Calculated properties

Crystal	Space group	System	Theory	Remark	κ_L (300 K, massless defect, IFC perturbation only) [W/m·K]
4H-silicon carbide	P6_3mc, No. 186	Fe at an interstitial site (Fe_i), 4H structure, charge-neutral defects at 1e20 cm⁻³, 2 unpaired spins each, mean over crystal directions	HSE06 (partly with r2SCAN force constants) + T-matrix and Boltzmann transport	the same calculation in r2SCAN missed its lab check; leaves out scattering by the defect's spin or reorientation; from a small supercell, whose images affect the defect strongly	200